Calculated properties

Ag2O3 (space group Fdd2)
functional: Boltzmann equation in r²SCAN
share of the lattice thermal conductivity that is tunnelling between modes at 300 K by the Boltzmann equation in r2SCAN: 1.60 %
ratio of the best direction's lattice thermal conductivity to the worst's at 300 K by the Boltzmann equation in r2SCAN: 2.58
lattice thermal conductivity in its worst direction at 300 K by the Boltzmann equation in r2SCAN: 12.96 W/(m K)
mean width of the phonons, as a share of their frequency, at 300 K by the Boltzmann equation in r2SCAN: 0.54 %
mean lattice thermal conductivity in r2SCAN at 300 K: 23.5 W/(m K)

ordered Cd0.5Zn0.5SnAs2 (space group I-4)
functional: Boltzmann equation in r²SCAN+rVV10
share of the lattice thermal conductivity that is tunnelling between modes at 300 K by the Boltzmann equation in r2SCAN: 1.00 %
ratio of the best direction's lattice thermal conductivity to the worst's at 300 K by the Boltzmann equation in r2SCAN: 1.00
lattice thermal conductivity in its worst direction at 300 K by the Boltzmann equation in r2SCAN: 10.16 W/(m K)
mean width of the phonons, as a share of their frequency, at 300 K by the Boltzmann equation in r2SCAN: 1.30 %
mean lattice thermal conductivity in r2SCAN with dispersion forces at 300 K: 10.2 W/(m K)

Nd2Te4O11 (space group C2/c)
functional: Boltzmann equation in r²SCAN
share of the lattice thermal conductivity that is tunnelling between modes at 300 K by the Boltzmann equation in r2SCAN: 20.12 %
ratio of the lattice thermal conductivity in r2SCAN at 300 K in the best direction to that in the worst: 2.55
lattice thermal conductivity in r2SCAN at 300 K in the worst direction: 1.15 W/(m K)
mean width of the phonons, as a share of their frequency, in r2SCAN at 300 K: 2.7 %
mean lattice thermal conductivity at 300 K by the Boltzmann equation in r2SCAN: 2.04 W/(m K)

InGeS3 (space group P-31m)
functional: Boltzmann equation in r²SCAN+rVV10
remark: relaxed again to a c axis 14% shorter than its try's
share of the lattice thermal conductivity that is tunnelling between modes at 300 K by the Boltzmann equation in r2SCAN: 2.89 %
mean width of the phonons, as a share of their frequency, at 300 K by the Boltzmann equation in r2SCAN: 2.05 %

TmAgTe2 (space group P-421m)
functional: Boltzmann equation in r²SCAN
share of the lattice thermal conductivity that is tunnelling between modes at 300 K by the Boltzmann equation in r2SCAN: 13.93 %
ratio of the best direction's lattice thermal conductivity to the worst's at 300 K by the Boltzmann equation in r2SCAN: 1.01
lattice thermal conductivity in r2SCAN at 300 K in the worst direction: 1.11 W/(m K)
mean width of the phonons, as a share of their frequency, at 300 K by the Boltzmann equation in r2SCAN: 5.47 %
mean lattice thermal conductivity at 300 K by the Boltzmann equation in r2SCAN: 1.12 W/(m K)

Li2CN2 (space group I4/mmm)
functional: Boltzmann equation in r²SCAN
share of the lattice thermal conductivity that is tunnelling between modes at 300 K by the Boltzmann equation in r2SCAN: 2.00 %
ratio of the best direction's lattice thermal conductivity to the worst's at 300 K by the Boltzmann equation in r2SCAN: 1.14
lattice thermal conductivity in its worst direction at 300 K by the Boltzmann equation in r2SCAN: 14.07 W/(m K)
mean width of the phonons, as a share of their frequency, at 300 K by the Boltzmann equation in r2SCAN: 1.70 %
mean lattice thermal conductivity in r2SCAN at 300 K: 15.36 W/(m K)

Ag2ZnIn2S5 (space group Cm)
functional: Boltzmann equation in r²SCAN
share of the lattice thermal conductivity that is tunnelling between modes at 300 K by the Boltzmann equation in r2SCAN: 8.12 %
ratio of the best direction's lattice thermal conductivity to the worst's at 300 K by the Boltzmann equation in r2SCAN: 1.88
lattice thermal conductivity in its worst direction at 300 K by the Boltzmann equation in r2SCAN: 1.03 W/(m K)
mean width of the phonons, as a share of their frequency, at 300 K by the Boltzmann equation in r2SCAN: 2.89 %
mean lattice thermal conductivity at 300 K by the Boltzmann equation in r2SCAN: 1.43 W/(m K)

Ho2C2Te (space group C2/c)
functional: Boltzmann equation in r²SCAN
share of the lattice thermal conductivity that is tunnelling between modes at 300 K by the Boltzmann equation in r2SCAN: 6.00 %
mean width of the phonons, as a share of their frequency, in r2SCAN at 300 K: 2.7 %

Ga3O3N (space group R-3m)
functional: Boltzmann equation in r²SCAN
share of the lattice thermal conductivity that is tunnelling between modes at 300 K by the Boltzmann equation in r2SCAN: 3.24 %
ratio of the best direction's lattice thermal conductivity to the worst's at 300 K by the Boltzmann equation in r2SCAN: 1.04
lattice thermal conductivity in its worst direction at 300 K by the Boltzmann equation in r2SCAN: 15.08 W/(m K)
mean width of the phonons, as a share of their frequency, at 300 K by the Boltzmann equation in r2SCAN: 1.96 %
mean lattice thermal conductivity in r2SCAN at 300 K: 15.26 W/(m K)

Li5YS4 (space group Immm)
functional: Boltzmann equation in r²SCAN+rVV10
share of the lattice thermal conductivity that is tunnelling between modes at 300 K by the Boltzmann equation in r2SCAN: 5.06 %
ratio of the best direction's lattice thermal conductivity to the worst's at 300 K by the Boltzmann equation in r2SCAN: 1.91
lattice thermal conductivity in its worst direction at 300 K by the Boltzmann equation in r2SCAN: 3.74 W/(m K)
mean width of the phonons, as a share of their frequency, at 300 K by the Boltzmann equation in r2SCAN: 2.49 %
mean lattice thermal conductivity in r2SCAN with dispersion forces at 300 K: 4.95 W/(m K)

CuGaTeS (space group Cc)
functional: Boltzmann equation in r²SCAN
share of the lattice thermal conductivity that is tunnelling between modes at 300 K by the Boltzmann equation in r2SCAN: 0.97 %
ratio of the best direction's lattice thermal conductivity to the worst's at 300 K by the Boltzmann equation in r2SCAN: 1.28
lattice thermal conductivity in its worst direction at 300 K by the Boltzmann equation in r2SCAN: 6.98 W/(m K)
mean width of the phonons, as a share of their frequency, at 300 K by the Boltzmann equation in r2SCAN: 1.87 %
mean lattice thermal conductivity in r2SCAN at 300 K: 7.95 W/(m K)

Cu2CdSnSeS3 (space group Cm)
functional: Boltzmann equation in r²SCAN+rVV10
share of the lattice thermal conductivity that is tunnelling between modes at 300 K by the Boltzmann equation in r2SCAN: 2.00 %
ratio of the best direction's lattice thermal conductivity to the worst's at 300 K by the Boltzmann equation in r2SCAN: 1.29
lattice thermal conductivity in its worst direction at 300 K by the Boltzmann equation in r2SCAN: 4.39 W/(m K)
mean width of the phonons, as a share of their frequency, in r2SCAN with dispersion forces at 300 K: 3.0 %
mean lattice thermal conductivity at 300 K by the Boltzmann equation in r2SCAN: 4.99 W/(m K)

ErAsSe (space group Pnma)
functional: Boltzmann equation in r²SCAN+rVV10
share of the lattice thermal conductivity that is tunnelling between modes at 300 K by the Boltzmann equation in r2SCAN: 1.82 %
mean width of the phonons, as a share of their frequency, at 300 K by the Boltzmann equation in r2SCAN: 0.70 %

NaSb3O4Cl2 (space group Amm2)
functional: Boltzmann equation in r²SCAN+rVV10
share of the lattice thermal conductivity that is tunnelling between modes at 300 K by the Boltzmann equation in r2SCAN: 10.83 %
ratio of the best direction's lattice thermal conductivity to the worst's at 300 K by the Boltzmann equation in r2SCAN: 3.36
lattice thermal conductivity in its worst direction at 300 K by the Boltzmann equation in r2SCAN: 1.23 W/(m K)
mean width of the phonons, as a share of their frequency, at 300 K by the Boltzmann equation in r2SCAN: 4.18 %
mean lattice thermal conductivity at 300 K by the Boltzmann equation in r2SCAN: 3.05 W/(m K)

SrSi2O5 (space group Cmce)
functional: Boltzmann equation in r²SCAN
share of the lattice thermal conductivity that is tunnelling between modes at 300 K by the Boltzmann equation in r2SCAN: 7.53 %
mean width of the phonons, as a share of their frequency, at 300 K by the Boltzmann equation in r2SCAN: 1.58 %
mean lattice thermal conductivity at 300 K by the Boltzmann equation in r2SCAN: 6.08 W/(m K)

MgIn2GeN4 (space group I-42m)
functional: Boltzmann equation in r²SCAN+rVV10
share of the lattice thermal conductivity that is tunnelling between modes at 300 K by the Boltzmann equation in r2SCAN: 0.15 %
ratio of the best direction's lattice thermal conductivity to the worst's at 300 K by the Boltzmann equation in r2SCAN: 1.10
lattice thermal conductivity in its worst direction at 300 K by the Boltzmann equation in r2SCAN: 60.10 W/(m K)
mean width of the phonons, as a share of their frequency, at 300 K by the Boltzmann equation in r2SCAN: 0.37 %
mean lattice thermal conductivity at 300 K by the Boltzmann equation in r2SCAN: 63.93 W/(m K)